Simulation summary

We ran r2SCAN+rVV10 on the etch step (*O)SiF3 + COF2(g) → *OCOF + SiF4(g) (COF2 breaking the last Si-O back bond; once the site has reacted with 2 HF) on amorphous SiO2 slab terminated with OH at an areal density of 4.1 nm⁻² (at the Si that starts bonded to F at 1.56, F at 1.57, F at 1.57 and O at 1.60 Å, whose 1.60 Å bond breaks, 1.45 nm² cell) (remark: one patch of a glass that a learned potential made; one site of one small amorphous model; the surface is metastable, as it has a lower form) and found that its E_HOMO − E_vac of the slab before reaction is -8.19 eV, its energy of the lowest unoccupied state of the initial slab, referenced to vacuum is -1.76 eV and its transition-state shift in the cell's outward dipole moment, referenced to the surface before the step is -0.15 e Å.
We ran r2SCAN+rVV10 on the reaction BH2* + H* → BH* + H2(g) (elimination from an adsorbed fragment; the group's H leaves with the other site's H, and its B atom bonds to that site) at two bonded surface atoms (Si-BH2 and Si-H) on otherwise H-covered Si(110) (1.25 nm² cell) (remark: its k-points omit Γ, so the gap may be too wide) and found that its E_HOMO − E_vac of the slab before the reaction step is -5.33 eV, its E_LUMO of the slab vs. vacuum (before the step) is -3.48 eV, its vacuum-aligned highest occupied eigenvalue of the slab in the final state without any gas-phase product is -5.14 eV and its energy of the slab's lowest unoccupied state relative to the vacuum level after reaction and removal of any gas-phase product is -3.59 eV.